{"compound": "low quartz SiO2(10-10) with 7.6 vicinal silanols per square nanometre", "system": "etch step (*O)3Si(OH) + H2O(g) + H2O(g) → (*O)2Si(OH)2 + *OH + H2O(g) (H2O breaking the Si-O back bond, with a second H2O as the proton's relay), 1.31 nm² cell", "method": "transition-state theory on r²SCAN+rVV10", "remark": "this method missed its lab check on barriers; a lower path may exist; the products lie above the transition state", "log10 of the rate constant in s⁻¹ for reaction from the adsorbed state at 25 °C": -26.7, "log10 of the rate constant in s⁻¹ for reaction from the adsorbed state at 250 °C": -10.0, "log10 of the rate constant in s⁻¹ for reaction from the adsorbed state at 600 °C": -1.0}